First-principles data

(001)-oriented polar orthorhombic Hf<sub>0.5</sub>Zr<sub>0.5</sub>O<sub>2</sub> (space group Pca2_1) between short-circuited (110)-oriented nickel electrodes, 8 cation planes thick, ordered alloy, fcc Ni strained to fit the film, abrupt single-domain model, polarization counted from cubic fluorite, at the interface that the polarization points toward by r²SCAN+rVV10 (remark: not checked against measurements; the film reconstructed here) → areal density of contacts from the film's Hf to the electrode's Ni 15.1 per nm², shortest length of contacts from the film's Hf to the electrode's Ni 2.57 Å, mean length of contacts from the film's Hf to the electrode's Ni 3.12 Å
Si-Si bond cleavage in SiH<sub>2</sub>(SiH<sub>3</sub>)-SiH<sub>3</sub> (a cluster model of silicon) by F⁻ in aqueous solution, plus 3 explicit H2O, etchant conc. 1 M, proceeding associatively by DLPNO-CCSD(T)/CBS//B3LYP-D4 plus ωB97M-V/SMD solvation (remark: this method missed its lab check) → Gibbs energy of the reactant complex relative to the separated reactants (25 °C) 37.7 kJ/mol, Gibbs energy of the first transition state relative to the separated reactants (Si-F forms, 25 °C) 77.3 kJ/mol, Gibbs energy of the first intermediate relative to the separated reactants (adduct, 25 °C) 69.1 kJ/mol, Gibbs energy of the second intermediate relative to the separated reactants (with the bond broken and a new group on the center, 25 °C) 104.2 kJ/mol, Gibbs energy of the third transition state relative to the separated reactants (Si-O forms and H transfer, 25 °C) 110.4 kJ/mol, Gibbs energy of the product complex relative to the separated reactants (25 °C) -20.9 kJ/mol
o-HfO<sub>2</sub> [Pca2<sub>1</sub>], nearest-neighbor H<sub>i</sub>–Si<sub>Hf</sub> pair, charge +1, C1 symmetry, atom: the defect's Si, with 6 O and 1 H as neighbours by r2SCAN → on-site force constant (stiffest axis, with all other atoms held) 27.2 eV/Å², on-site force constant (middle axis, with all other atoms held) 22.4 eV/Å², on-site force constant (softest axis, with all other atoms held) 19.3 eV/Å²
the Ti-terminated rock-salt TiN(111) / MnP-type NiSi(010) junction, listed from the bottom up, matched at 15:4 surface cells, strained by up to 3%, each crystal's close-packed rows turned from the last one's by 6° by r²SCAN + Landauer transport (remark: this method missed its lab check on sharp joins of pure metals; an idealized interface) → specific resistance 2.14 fΩ m², mean electron reflection probability (incident from the lower TiN) 77.4 %, mean electron reflection probability (incident from the upper NiSi) 48.9 %, Landauer conductance per area 0.2955 ×10¹⁵ S/m²
hydrogenated amorphous silicon carbide (SiC:H) with 42% H (modelled as Si40C44H60), reaction Si-C + H2O → Si-OH + H-C of one molecule with one Si-C bond, at one 1.88 Å bond picked as typical, with the attacked Si bonded to 4 C, and the leaving C to 2 H and 2 Si at angles of 107°, 108° and 111° to the bond, in the product by r²SCAN+rVV10 (remark: the glass is a bond-switching model) → Bader charge of the attacked Si 2.85 e, Bader charge of the leaving C -0.70 e, Bader charge of the molecule's O -1.44 e, Bader charge of the transferred H -0.02 e
initially bare Ge(100), with buckled dimers (p(2×2)), after adsorbing 12.5 Br per nm², 1.28 nm² cell by RPBE//r²SCAN+rVV10 (remark: a rebuilt layer, which a real surface needn't reach; r2SCAN+rVV10 missed its lab check on level shifts) → shift of the vacuum level from the unmodified surface (against the potential deep in the slab) 1.27 eV
low-cristobalite SiO<sub>2</sub>(101) carrying 4.9 single silanol (≡Si–OH) sites per nm², etch step (*O)2GeF2 + H2O(g) → (*O)GeF2(OH) + *OH (H2O breaking the Ge-O back bond; once the site has reacted with 1 HF; Ge in place of the reacting Si atom), in-plane cell area of 1.63 nm² by rev-vdW-DF2//r²SCAN+rVV10 (remark: r2SCAN+rVV10 missed its lab check on barriers) → activation barrier (from the adsorbed state) 0.60 eV, transition-state energy (relative to the separated reactants) 0.11 eV, reverse barrier 0.16 eV, overall barrier (largest rise from any state to a later one) 0.60 eV
second intermediate in the aqueous cleavage of the Si-O bond of Si(OH)3-OSiH3 (a cluster model of SiO2) by HF with acetic acid, 3 further explicit waters, etchant at 1 mol/L, its parts already together, associative path; at this point: adduct by B3LYP-D4/C-PCM (remark: a structure keeps a stray imaginary mode) → Si-O distance (bond to the leaving group) 1.652 Å, Si-F distance (new bond) 1.706 Å, angle between the new bond and the bond to the leaving group 94 degrees
P substituting for Si at the Σ5 (310)[001] symmetric tilt grain boundary in fluorite CoSi2, GB solute coverage = 1.12 atoms nm⁻² by r2SCAN (remark: not checked against measurements; a lower structure may exist) → segregation energy from the same sort of site in bulk CoSi2 (negative if bound) (most stable site) -0.59 eV
reaction CH<sub>3</sub>CHNHCH<sub>3</sub>(a) → CH<sub>3</sub>CNHCH<sub>3</sub>(a) + H(a) on δ-Ni<sub>2</sub>Si(100), Ni termination, b < a < c axis convention by rev-vdW-DF2 (remark: this method missed its lab check) → activation barrier from the adsorbed reactant 0.80 eV
antipolar Pbca phase of Hf<sub>0.5</sub>Zr<sub>0.5</sub>O<sub>2</sub> with Al substituted on 6.25% of the cation sites and 1.56% of the O sites vacant for charge compensation, cell and ions relaxed to zero stress, single Hf<sub>15</sub>Zr<sub>15</sub>Al<sub>2</sub>O<sub>63</sub> SQS cell by r²SCAN+rVV10 (remark: not checked against measurements) → shortest edge of the pseudocubic cell 4.998 Å, middle edge of the pseudocubic cell 5.059 Å, longest edge of the pseudocubic cell 5.210 Å
Si<sub>0.5</sub>Ge<sub>0.5</sub>(100)-(2×1), with one H on each dimer atom, etch step (*Ge)(*GeH)(*Si)SiF + HF(g) → (*Ge)(*Si)SiF2 + *GeH2 (HF breaking the Si-Ge dimer bond), four-coordinate silicon site, initial bond distances 1.61 Å to fluorine, 2.36 Å to silicon, 2.39 and 2.45 Å to germanium, 1.22 nm² cell by HSE06-D3(BJ)//r²SCAN+rVV10 (remark: r2SCAN+rVV10 missed its lab check on barriers; one random arrangement of the alloy) → activation barrier (from the adsorbed state) 1.47 eV, transition-state energy (relative to the separated reactants) 1.14 eV, reverse barrier 2.48 eV